Simulation summary

Task: estimate the rev-vdW-DF2 result for Co(cyclo[CCHCHCHCH])Cp adsorbed on Co(0001).
Answer: shortest bond from adsorbate Co to surface Co 2.40 Å, shortest bond from adsorbate C to surface Co 1.94 Å, longest Co-C bond length within the adsorbate 2.16 Å and longest C-C bond length within the adsorbate 1.48 Å

Q: What does rev-vdW-DF2 give for CoH(ads) on CoAl(110) with Al/Co termination?
A: The shortest bond from adsorbate Co to surface Co is 2.20 Å, the shortest bond from adsorbate Co to surface Al is 2.50 Å, the shortest bond from adsorbate H to surface Co is 1.57 Å and the Co-H bond length within the adsorbate is 1.82 Å.

Q: What does rev-vdW-DF2 give for adsorbed Co(CO)3 on Si-terminated CoSi2(111) (remark: some starts fell apart, so it may be short-lived)?
A: The shortest bond from adsorbate Co to surface Co is 2.54 Å, the shortest bond from adsorbate Co to surface Si is 2.59 Å, the Co-C bond length within the adsorbate is 1.78 Å and the C-O bond length within the adsorbate is 1.15 Å.

Q: What does rev-vdW-DF2 give for Co(CO)3(NO) adsorbed on (100)-oriented, Co/Si-terminated CoSi after predeposition of 20.5 Co atoms per nm² (lateral cell area: 1.17 nm²) (remark: an adsorbed state may be short-lived; it may split as it lands)?
A: The shortest bond from adsorbate Co to surface Co is 2.34 Å, the shortest bond from adsorbate C to surface Co is 1.89 Å, the shortest bond from adsorbate O to surface Co is 1.97 Å, the shortest bond from adsorbate N to surface Co is 1.82 Å, the longest Co-C bond length within the adsorbate is 1.97 Å and the longest C-O bond length within the adsorbate is 1.25 Å.